DFT results

## Ba<sub>4</sub>Pd<sub>2</sub>Au (I-42d, tetragonal)
r²SCAN results
unscreened plasma energy of the conduction electrons: 2.40 eV
lowest plasmon energy: 7.74 eV
−Re(ε)/Im(ε) at a wavelength of 633 nm: 0.34
solar absorptance α<sub>s</sub> (opaque): 50 %
luminous transmittance T<sub>lum</sub> for a 10 nm thin film: 50 %
hyperbolic window width: 0.00 eV